Calculated properties

- cubic PbTiO3, Pmmm initial structure: DFT (PBEsol) energy relative to the Pm-3m structure 0.00 meV/atom
- PbHfO3 (space group P4mm, No. 99): DFT (r2SCAN) energy relative to the Pm-3m structure -30.44 meV/atom